- tetragonal niobium pentafluoride [I4/m, no. 87]: GW (G₀W₀@PBEsol) calculated smallest direct gap 8.117 eV
- CdZn5O6 [P3m1], -0.5% biaxial strain in the (0001) plane: DFT (PBE) volume 13 Å³/atom